Within PBEsol, Sn<sub>3</sub>SiGeC<sub>3</sub> (space group No. 156) (remark: doubtful: the cell and its end members may not have kept one structure) is found to have an E<sub>mix</sub> (ref. Sn<sub>3</sub>SiGe<sub>4</sub> and Sn<sub>3</sub>SiC<sub>4</sub>, both P3m1) of -170.5 meV/atom.